DFT results

ThOF2 (#194), ion: F, by: vacancy, directions: 3; r²SCAN (on a learned potential's structures, which DFT didn't relax again where its forces were small, with any size correction from that potential's own relaxations); 3D percolation barrier for vacancy-mediated F migration 0.74 eV
Pb2OF2 (P42/nmc); r²SCAN (on a learned potential's structures, which DFT didn't relax again where its forces were small, with any size correction from that potential's own relaxations); 3D percolation barrier for vacancy-mediated F migration 0.41 eV